Calculated properties

* Cr$_2$CaSrO$_8$(100) slab in I$\bar{4}$m2, tetragonal, 3.7 Å slab: r²SCAN+rVV10 surface energy γ 0.47 J m-2
* Y2SSeH2 in P-3m1, neutral H vacancy, 54-atom cell: SCAN+rVV10 calculated largest gap near E$_F$ 1.579 eV, calculated energy separation between the highest filled and lowest empty states 0.708 eV
* Zr$_4$NS(110) slab in I4$_1$md, tetragonal, 8.4 Å slab: HISS calculated band gap E$_g$ 0.00 eV
* AlW$_2$Ti$_2$C$_3$ in P$\bar{6}$m2, hexagonal, nitrogen substituting for carbon (N$_{C}$) (next to 6 Ti), dopant: N, 16.7%: r²SCAN electronic DOS in a window of about ±0.4 eV centered on the Fermi energy 0.502 states/eV per atom
* Y5ScCu4 in P4/mmm, (110) surface, 4.8 Å film: r²SCAN workfunction 3.00 eV
* Na2MnZrSe4 in P2/m, neutral Zr-on-Mn antisite, 32-atom cell: HSE (remark: not the ground state) calculated largest gap near E$_F$ 0.874 eV, calculated energy separation between the highest filled and lowest empty states 0.000 eV, cell spin magnetic moment 15 μB, largest single-site spin moment (m$_{max}$) 4.513 μB
* PdBaO$_3$(110) slab in C2/m, monoclinic, 9.7 Å slab: r²SCAN+SOC ionization energy 3.98 eV
* SnGe4 in I41/a, (110) surface, 9.8 Å film, hydrogen-capped: DFT-LDA ionization energy 4.44 eV
* Sr2HgAsSb in Cmc21: MACE-MPA-0 (machine-learned potential) G$_H$ 16.15 GPa, E$_{Hill}$ 41.77 GPa, ν$_{VRH}$ 0.293, aggregate compressional wave velocity V$_P$ 3.017 km/s, polycrystalline transverse sound velocity 1.633 km/s, Debye temperature from elastic constants 172.0 K
* SnGa$_4$Sb$_2$Te in I$\bar{4}$2m, tetragonal, chlorine substituting for tellurium (Cl$_{Te}$), site fraction 1/4: r²SCAN lattice constant a 6.175 Å, cell length c 12.40 Å, average nearest-neighbor distance at the 4-coordinate dopant site 2.808 Å, atomic volume change ΔΩ/Ω$_0$ 0.500 %
* scheelite-type NdAsO$_4$(001) slab, 5.7 Å slab: HSE calculated band gap E$_g$ 5.28 eV
* Y4ScSe7 in Cm: r²SCAN lattice constant a 13.18 Å, b 3.929 Å, cell length c 12.05 Å